Simulation summary

Mn impurity at the hcp Ru (11-24)[1-100] symmetric tilt GB, substituting for Ru, 1.55 solute atoms per nm² by DFT (LDA) → magnetic moment at the Mn solute site 2.82 μ_B